Computed values

an O vacancy in amorphous In-Ga-Zn oxide (In:Ga:Zn = 4:1:1), Fermi level at the conduction band minimum, against ½O2 by DD-PBE0 (remark: a learned potential made the glass; not checked against measurements) → standard deviation over samples of the lowest formation energy plus long-range migration barrier, charge +2 0.28 eV